Task: estimate the r²SCAN+rVV10 result for Fm-3m NbN(100) on P42/mnm TaO2(110).
Answer: work per unit area to separate the interface into two free surfaces 1.71 J m-2 and closest atomic contact across the interface 2.03 Å

Task: estimate the r²SCAN+rVV10 result for fcc Al(100)/chalcopyrite MgGeP2(110) (remark: this method failed a lab check: work of separation).
Answer: work per unit area to separate the interface into two free surfaces 1.21 J m-2

Task: estimate the r²SCAN+rVV10 result for orthorhombic Gd3NbO7(010)/CdSb-type ZnAs(100).
Answer: work per unit area to separate the interface into two free surfaces 1.08 J m-2, closest atomic contact across the interface 2.02 Å and interface dipole -0.689 eV

Task: estimate the r²SCAN+rVV10 result for cubic RuAl(100)/B27-TiB(001).
Answer: work per unit area to separate the interface into two free surfaces 7.49 J m-2, closest atomic contact across the interface 2.15 Å and work function difference (film minus the substrate) 0.429 eV

Q: What does r²SCAN+rVV10 give for monoclinic ScAl3N4(010) [wurtzite (11-20)]/orthorhombic NdRhO3(011)?
A: The work per unit area to separate the interface into two free surfaces is 2.19 J m-2, the closest atomic contact across the interface is 1.79 Å and the interface dipole is 0.0386 eV.

Task: estimate the r²SCAN+rVV10 result for fcc Au(110)/spinel ZnCr2O4(110), lattice match 2 (remark: this method failed a lab check: work of separation).
Answer: work per unit area to separate the interface into two free surfaces 1.05 J m-2

Task: estimate the r²SCAN+rVV10 result for Cmcm LaRh(010) on C2/c Y2SiO5(10-1) (remark: this method failed a lab check: work of separation).
Answer: work per unit area to separate the interface into two free surfaces 1.18 J m-2

Task: estimate the r²SCAN+rVV10 result for P63mc InN(10-10) on P63/mmc BN(0001).
Answer: work per unit area to separate the interface into two free surfaces 0.496 J m-2, closest atomic contact across the interface 1.64 Å and interface dipole 0.218 eV

Task: estimate the r²SCAN+rVV10 result for hexagonal CdS(11-20)/tetragonal Ba4Sb2O(101).
Answer: work per unit area to separate the interface into two free surfaces 0.901 J m-2, closest atomic contact across the interface 2.16 Å and interface dipole 2.28 eV

Q: What does r²SCAN+rVV10 give for Fm-3m SrTe(100) on R-3m KNdTe2(10-14)?
A: The work per unit area to separate the interface into two free surfaces is 0.797 J m-2, the closest atomic contact across the interface is 3.25 Å and the interface dipole is -0.220 eV.

Task: estimate the r²SCAN+rVV10 result for monoclinic Ag2SiS3(10-1)/cubic Ge(111), lattice match 2.
Answer: work per unit area to separate the interface into two free surfaces 1.14 J m-2, closest atomic contact across the interface 2.32 Å and interface dipole 0.102 eV

Task: estimate the r²SCAN+rVV10 result for bcc K(110)/tetragonal SnO2(100) (remark: this method failed a lab check: work of separation).
Answer: work per unit area to separate the interface into two free surfaces 1.39 J m-2

Task: estimate the r²SCAN+rVV10 result for tetragonal Zr2Ni(110)/orthorhombic Al4CO4(110) (remark: this method failed a lab check: work of separation).
Answer: work per unit area to separate the interface into two free surfaces 2.46 J m-2

Q: What does r²SCAN+rVV10 give for cubic SiC2N4(111)/rhombohedral AlF3(0001)?
A: The work per unit area to separate the interface into two free surfaces is 1.10 J m-2, the closest atomic contact across the interface is 1.70 Å and the interface dipole is -1.70 eV.

Q: What does r²SCAN+rVV10 give for rhombohedral BaTiO3(11-20)/tetragonal PbTiO3(100)?
A: The work per unit area to separate the interface into two free surfaces is 1.83 J m-2, the closest atomic contact across the interface is 1.84 Å and the interface dipole is 0.0265 eV.

Task: estimate the r²SCAN+rVV10 result for cubic TiN(100)/orthorhombic Al4CO4(010) (remark: this method failed a lab check: work of separation).
Answer: work per unit area to separate the interface into two free surfaces 0.920 J m-2

Q: What does r²SCAN+rVV10 give for β-KBiS2(10-11)/cubic Si(100), lattice match 3?
A: The work per unit area to separate the interface into two free surfaces is 1.13 J m-2, the closest atomic contact across the interface is 2.13 Å and the interface dipole is -2.04 eV.

Q: What does r²SCAN+rVV10 give for rock-salt TbTe(100)/cubic TiN(100)?
A: The work per unit area to separate the interface into two free surfaces is 0.946 J m-2, the closest atomic contact across the interface is 2.40 Å and the work function difference (film minus the substrate) is 0.698 eV.

Task: estimate the r²SCAN+rVV10 result for α-CdP2(100)/cubic SrTiO3(110).
Answer: work per unit area to separate the interface into two free surfaces 0.830 J m-2, closest atomic contact across the interface 2.22 Å and interface dipole 0.423 eV

Q: What does r²SCAN+rVV10 give for hexagonal Cr2AlC(0001)/fcc Cu(111), lattice match 2?
A: The work per unit area to separate the interface into two free surfaces is 4.15 J m-2, the closest atomic contact across the interface is 2.41 Å and the work function difference (film minus the substrate) is -0.294 eV.

Q: What does r²SCAN+rVV10 give for F-43m SiC(111)B on P63/mmc MoTe2(0001)?
A: The work per unit area to separate the interface into two free surfaces is 0.689 J m-2, the closest atomic contact across the interface is 2.64 Å and the interface dipole is 0.664 eV.

Q: What does r²SCAN+rVV10 give for cubic TmAu(110)/B2 TiRe(110)?
A: The work per unit area to separate the interface into two free surfaces is 3.37 J m-2, the closest atomic contact across the interface is 2.79 Å and the work function difference (film minus the substrate) is -1.27 eV.

Task: estimate the r²SCAN+rVV10 result for Im-3m Ta(100) on Pnma BeAl2O4(100) (remark: this method failed a lab check: work of separation).
Answer: work per unit area to separate the interface into two free surfaces 2.30 J m-2

Task: estimate the r²SCAN+rVV10 result for rhombohedral BaTiF6(01-12)/columbite MgNb2O6(010).
Answer: work per unit area to separate the interface into two free surfaces 0.801 J m-2, closest atomic contact across the interface 2.04 Å and interface dipole -0.331 eV